Computed values

crystal  system  functional  remark  result
Ni/Si-terminated NiSi(010) with one Si atom 3.3 Å below the surface replaced by H  axes b < a < c, H sits at the side of the vacancy, whose formation is included  BEEF-vdW on rescaled rev-vdW-DF2 geometries  the same calculation in rev-vdW-DF2 missed its lab check on pure metals  E_subst(H_Si) relative to ½ H2(g) and Si(s) 1.67 eV; seg. energy (ref. like site at depth 5.0 Å, negative favors this site) 0.07 eV
Hf on Ta's site in amorphous Ta39Al14N47  mean over sites  PBEsol on r2SCAN geometries  not checked against measurements; a learned potential made the glass  E_f of the substitutional defect relative to bulk Hf and bulk Ta -0.88 eV